Simulation summary

r2SCAN+rVV10 on r2SCAN geometries predicts that brittle cleavage along a (111) sheet of Ti solutes occupying Si lattice sites in silicon [No. 227] (titanium sheet concentration 1.95/nm², equivalent to 1 in every 4 primitive planar cells, neutral supercell, split at an interlayer distance of 2.36 Å) (remark: not checked against measurements) has a change in rigid work of separation per Ti atom relative to the pure crystal of -0.45 eV, a maximum traction under rigid separation (estimated at the r2SCAN peak-traction opening) of 21.0 GPa and a relative change in maximum cleavage stress with respect to the pristine crystal, estimated at the separation where the r²SCAN traction peaks of -7.5 %. r2SCAN+rVV10 on rescaled PBEsol geometries gives brittle cleavage along a (0001) sheet of Ti solutes occupying Co lattice sites in cobalt [No. 194] (titanium sheet concentration 4.78/nm², equivalent to 1 in every 4 primitive planar cells, neutral supercell, split at an interlayer distance of 1.98 Å) (remark: not checked against measurements) a change in rigid work of separation per Ti atom relative to the pure crystal of -0.04 eV, a peak tensile stress in unrelaxed cleavage, approximated by the stress at PBEsol's peak-stress opening of 35.4 GPa and a peak traction change Δσ_max/σ_max,0 relative to the pure crystal (estimated at the PBEsol peak opening) of -3.8 %. PBEsol on rescaled r2SCAN geometries predicts that cleavage through a sheet of Ti on Cu sites in the (111) plane of Cu [Fm-3m] (4.52 Ti per nm² or 1 per 4 primitive cells of the plane, neutral cell, cut between atomic planes 2.06 Å apart) (remark: not checked against measurements; may be of another magnetic state) has a change in rigid work of separation per Ti atom relative to the pure crystal of -0.04 eV, a maximum traction under rigid separation (estimated at the r2SCAN peak-traction opening) of 23.4 GPa and a relative change in maximum cleavage stress with respect to the pristine crystal, estimated at the separation where the r²SCAN traction peaks of -1.2 %.